| Formula | Case | Theory | Remark | Activation barrier (from the adsorbed state) [eV] | Transition-state energy (relative to the separated reactants) [eV] |
|---|---|---|---|---|---|
| (101) surface of α-cristobalite SiO₂ with 4.9 Si–H bonds per nm² | reaction Si-H* + aniline → Si-NHPh* + H2, 1.63 nm² periodic slab model | optB88-vdW//r2SCAN+rVV10 | r2SCAN+rVV10 missed its lab check on barriers | 1.95 | 1.37 |